Computed values

| Formula | System | Method | Remark | Average bond length for the stretching mode [Å] | Cartesian force constant of the bonded pair projected onto the bond axis [eV/Å²] | Contribution of the assigned motion to the band [%] | H···Cl H-bond distance [Å] |
|---|---|---|---|---|---|---|---|
| α-cristobalite SiO2(101) with 4.9 single silanols per nm² | band of the O-H stretch of hydrogen-bonded OH bonded to Si (mixed with the O-H stretch of weakly hydrogen-bonded OH bonded to Hf and Si; one mode per cell) at the reacting site after the step O-HfCl3* + Me2NNH2 → O-HfCl2(NHNMe2)* + HCl (earlier: HfCl4 binds at O-H and loses Cl as HCl), 1.6 nm² cell | r2SCAN+rVV10 | the product may have lower forms | 0.968 | 46.1 | 71 | 2.29 |